First-principles data

When Mg-doped wurtzite BeO with Mg on 50% of cation sites (zero stress, single Be24Mg24O48 SQS, monodomain state) is calculated with hybrid DFT (HSE06) (remark: not checked against measurements), the stiffness coefficient C11 is 241 GPa, the stiffness coefficient C12 is 113 GPa, the stiffness coefficient C13 is 114 GPa, the stiffness coefficient C33 is 189 GPa and the stiffness coefficient C44 is 91 GPa.
We ran r2SCAN+rVV10 on Pca2₁ ZrO2 with 6.25% Ti on the cation sites (Zr30Ti2O64 SQS (one configuration), (111) film, in-plane strain -3% biaxial, single domain, long axis labelled 1, polarization axis labelled 3 with its sense taken from the fluorite parent) (remark: not checked against measurements) and found that its stiffness coefficient C11 is 438 GPa, its stiffness coefficient C22 is 395 GPa, its stiffness coefficient C33 is 352 GPa, its stiffness coefficient C23 is 125 GPa, its stiffness coefficient C13 is 133 GPa and its stiffness coefficient C12 is 186 GPa.
We ran DFT (r2SCAN) on the polar Pca2₁ phase of ZrO2 with 3.12 cat.% Zn and 3.12 cat.% W (fully relaxed, one Zr30ZnWO64 special quasirandom structure (SQS), single-domain, x_1 along the long axis and x_3 along P, with P referenced to fluorite) (remark: not checked against measurements) and found that its stiffness coefficient C11 is 302 GPa, its stiffness coefficient C22 is 366 GPa, its stiffness coefficient C33 is 365 GPa, its stiffness coefficient C23 is 118 GPa, its stiffness coefficient C13 is 84 GPa and its stiffness coefficient C12 is 112 GPa.
When polar o-HfO2 with 12.5% of the cations replaced by Al and 3.12% of the O sites left vacant as compensation (fully relaxed, one Hf28Al4O62 special quasirandom structure (SQS), single-domain, x_1 along the long axis and x_3 along P, with P referenced to fluorite) is calculated with hybrid DFT (HSE06) (remark: not checked against measurements; a more distorted form of the stress-free polar phase is lower), the stiffness coefficient C11 is 224 GPa, the stiffness coefficient C22 is 374 GPa, the stiffness coefficient C33 is 339 GPa, the stiffness coefficient C23 is 124 GPa, the stiffness coefficient C13 is 40 GPa and the stiffness coefficient C12 is 107 GPa.
When polar orthorhombic (Pca21) ZrO2 with Dy on 6.25% of the cation sites and compensating vacancies on 1.56% of the O sites (stress-free, one quasi-random Zr30Dy2O63 cell, single domain, axis 1 the long one and 3 along the polarization as counted from fluorite) is calculated with r2SCAN+rVV10 (remark: not checked against measurements), the stiffness coefficient C11 is 357 GPa, the stiffness coefficient C22 is 372 GPa, the stiffness coefficient C33 is 366 GPa, the stiffness coefficient C23 is 124 GPa, the stiffness coefficient C13 is 112 GPa and the stiffness coefficient C12 is 144 GPa.
When the polar Pca2₁ phase of ZrO2 with 12.5 cat.% La and 12.5 cat.% Ta (fully relaxed, one Zr24La4Ta4O64 special quasirandom structure (SQS), single-domain, x_1 along the long axis and x_3 along P, with P referenced to fluorite) is calculated with DFT (r2SCAN) (remark: not checked against measurements; the polar phase is strongly distorted), the stiffness coefficient C11 is 167 GPa, the stiffness coefficient C22 is 329 GPa, the stiffness coefficient C33 is 321 GPa, the stiffness coefficient C23 is 130 GPa, the stiffness coefficient C13 is 58 GPa and the stiffness coefficient C12 is 81 GPa.
We ran DFT (r2SCAN) on wurtzite GaN with titanium substituted on 12.5% of cation sites and a compensating cation-vacancy concentration of 4.17% of cation sites (zero stress, single Ga40Ti6N48 SQS, monodomain state) (remark: not checked against measurements) and found that its stiffness coefficient C11 is 314 GPa, its stiffness coefficient C12 is 126 GPa, its stiffness coefficient C13 is 98 GPa, its stiffness coefficient C33 is 318 GPa and its stiffness coefficient C44 is 83 GPa.
We ran r2SCAN+rVV10 on Pca2₁ ZrO2 with 6.25% Y on cation sites and compensating vacancies on 1.56% of O sites, dopants filling adjacent cation planes perpendicular to the b axis in turn (fully relaxed Zr30Y2O63 supercell, single-domain, x_1 along the long axis and x_3 along P, with P referenced to fluorite) (remark: not checked against measurements) and found that its stiffness coefficient C11 is 359 GPa, its stiffness coefficient C22 is 371 GPa, its stiffness coefficient C33 is 363 GPa, its stiffness coefficient C23 is 120 GPa, its stiffness coefficient C13 is 108 GPa and its stiffness coefficient C12 is 141 GPa.
We ran DFT-PBEsol on La-doped wurtzite AlN with La on 33.3% of cation sites ((0001) film, +1% epitaxial strain, one Al32La16N48 SQS supercell, single-domain state) (remark: not checked against measurements) and found that its stiffness coefficient C11 is 182 GPa, its stiffness coefficient C12 is 102 GPa, its stiffness coefficient C13 is 99 GPa, its stiffness coefficient C33 is 217 GPa and its stiffness coefficient C44 is 43 GPa.
We ran DFT (LDA) on Sc-doped wurtzite GaN with Sc on 16.7% of cation sites ((0001) film, +3% epitaxial strain, one Ga40Sc8N48 SQS supercell, single-domain state) (remark: not checked against measurements) and found that its stiffness coefficient C11 is 282 GPa, its stiffness coefficient C12 is 109 GPa, its stiffness coefficient C13 is 106 GPa, its stiffness coefficient C33 is 248 GPa and its stiffness coefficient C44 is 92 GPa.
When Mg-substituted wurtzite ZnO (50% of all cation sites) with neighboring c-plane cation layers filled one by one (single-domain configuration, supercell of Zn24Mg24O48, σij = 0 for all components) is calculated with hybrid DFT (HSE06) (remark: not checked against measurements), the stiffness coefficient C11 is 210 GPa, the stiffness coefficient C12 is 112 GPa, the stiffness coefficient C13 is 98 GPa, the stiffness coefficient C33 is 183 GPa and the stiffness coefficient C44 is 50 GPa.
We ran DFT-PBEsol on lithium- and indium-codoped wurtzite ZnO, with 4.17% and 4.17% of cation sites occupied, respectively (zero stress, single Zn44Li2In2O48 SQS, monodomain state) (remark: not checked against measurements) and found that its stiffness coefficient C11 is 191 GPa, its stiffness coefficient C12 is 116 GPa, its stiffness coefficient C13 is 102 GPa, its stiffness coefficient C33 is 199 GPa and its stiffness coefficient C44 is 35 GPa.
We ran DFT (r2SCAN) on wurtzite AlN with Ca on 8.33% of the cation sites and Zr on 8.33% of the cation sites ((0001) film at +3% biaxial strain, one quasi-random Al40Ca4Zr4N48 cell, single domain) (remark: not checked against measurements) and found that its stiffness coefficient C11 is 288 GPa, its stiffness coefficient C12 is 105 GPa, its stiffness coefficient C13 is 108 GPa, its stiffness coefficient C33 is 222 GPa and its stiffness coefficient C44 is 113 GPa.
We ran hybrid DFT (HSE06) on polar orthorhombic (Pca21) Hf0.5Zr0.5O2 with N on 9.38% of the anion sites and compensating vacancies on 4.69% of the O sites (stress-free, one quasi-random Hf16Zr16O55N6 cell, single domain, axis 1 the long one and 3 along the polarization as counted from fluorite) (remark: not checked against measurements; the polar phase is strongly distorted; a more distorted form of the stress-free polar phase is lower) and found that its stiffness coefficient C11 is 365 GPa, its stiffness coefficient C22 is 421 GPa, its stiffness coefficient C33 is 403 GPa, its stiffness coefficient C23 is 139 GPa, its stiffness coefficient C13 is 114 GPa and its stiffness coefficient C12 is 143 GPa.
We ran DFT-PBEsol on Mg-doped wurtzite ZnO with Mg on 75% of cation sites (zero stress, single Mg36Zn12O48 SQS, monodomain state) (remark: not checked against measurements) and found that its stiffness coefficient C11 is 192 GPa, its stiffness coefficient C12 is 106 GPa, its stiffness coefficient C13 is 97 GPa, its stiffness coefficient C33 is 146 GPa and its stiffness coefficient C44 is 50 GPa.
We ran hybrid DFT (HSE06) on wurtzite AlN with B on 12.5% of the cation sites (stress-free, one quasi-random Al42B6N48 cell, single domain) (remark: not checked against measurements) and found that its stiffness coefficient C11 is 430 GPa, its stiffness coefficient C12 is 147 GPa, its stiffness coefficient C13 is 118 GPa, its stiffness coefficient C33 is 405 GPa and its stiffness coefficient C44 is 130 GPa.